Computed values

Compound	Space group	Case	Functional	Bulk elastic modulus [GPa]	measured
ZrCoNi6	P4/mmm	-	r²SCAN	195	-
HfAl2MgO6	R3	-	MACE-MPA-0 (machine-learned potential)	168	-
In6CoLa	P4/mmm	-	PBEsol	69	-
Ga6P2AsSb3	P3m1	on the lattice of Al6P2AsSb3	r²SCAN	60	-
MgB2O4	I4/m	-	r²SCAN	67	-
PdCo2La6	P-31c	-	PBEsol	23	-
Al3CuAg4	P2/m	-	SevenNet-0 (machine-learned potential)	95	-
C28F14O6	P2_1/c	-	rVV10	11	-
YCo2P2	P4/nmm	-	PET-OMat-S (machine-learned potential)	157	-
Cu	Fm-3m	-	vdW-DF-cx	173	bulk modulus 137 GPa (fcc, 298 K)
Ru2BaSbP	I4mm	-	PET-OMAD-S (machine-learned potential)	75	-
PdCsO6I	P312	-	PBEsol	54	-